Calculated properties

According to PBE+D3(BJ), a sheet of yttrium monochloride (YCl) (#166) (N = 3 layers) has a cleavage energy of 0.2 J/m2.

At the PBE+D3(BJ) level, a sheet of W3NbS4Se4 (#160) (N = 2 layers) shows a cleavage energy of 0.7 J/m2.

At the PET-OMat-S+D3(BJ) (machine-learned potential) level, a sheet of WMoTe4 (C2/m) (3 layers) shows a cleavage energy of 0.6 J/m2.

According to PBE+D3(BJ), a sheet of BiSbSeTe2 (C2/m) (1 layer) has a cleavage energy of 0.4 J/m2.

According to rev-vdW-DF2, a sheet of orthorhombic tin(II) sulfide (#62) (N = 5 layers) has a cleavage energy of 0.5 J/m2.

At the MACE-MPA-0+D3(BJ) (machine-learned potential) level, a sheet of GaInSe2 (#160) (N = 4 layers) shows a cleavage energy of 0.3 J/m2.

At the rVV10 level, a sheet of boron nitride (BN) (#187) (N = 3 layers) shows a cleavage energy of 0.5 J/m2.

At the optB88-vdW level, a sheet of hafnium(IV) telluride (HfTe2) (#164) (N = 4 layers) shows a cleavage energy of 0.4 J/m2.

According to PBE+D3(BJ), a sheet of SnTi3S8 (#164) (N = 2 layers) has a cleavage energy of 0.5 J/m2.

According to optB88-vdW, a sheet of CdI2-type hafnium(IV) selenide (N = 4 layers) has a cleavage energy of 0.4 J/m2.

According to rVV10, a sheet of FePTe3 (#12) (1-layer slab) has a cleavage energy of 0.5 J/m2.

According to DFT (LDA), a sheet of α-GeSe (Pnma) (1 layer) has a cleavage energy of 0.4 J/m2.

At the PET-OMat-S+D3(BJ) (machine-learned potential) level, a sheet of Zr2Se3S (Cm) (2 layers) shows a cleavage energy of 0.4 J/m2.

At the rVV10 level, a sheet of Ge2SSe (P21/m) (1 layer) shows a cleavage energy of 0.5 J/m2.

At the r²SCAN+D3(BJ) level, a sheet of ReMoNbS6 (#8) (N = 2 layers) shows a cleavage energy of 0.5 J/m2.

At the PBE+D3(BJ) level, a sheet of Bi2Te2Se (#166) (1-layer slab) shows a cleavage energy of 0.4 J/m2.